DFT results

crystal; symmetry; system; theory; remark; isotropic HFCC of ²⁹Si [MHz]; A_dip(²⁹Si) (A∥ = A_iso + 2A_dip) [MHz]
diamond cubic Si; Fd-3m, #227; Ga(Si)–Sn(Si) complex, charge 0, spin 1/2, about C3v symmetry, nucleus: Si with 3 Si at 2.34 to 2.35 Å and 1 Sn at 2.53 Å, 2.53 Å from the atom with the most spin, mean of 3 alike; DD-PBE0 on HSE06 geometries; "probably depends on the cell's size; the isotropic part lacks core polarization"; 1.76; -3.27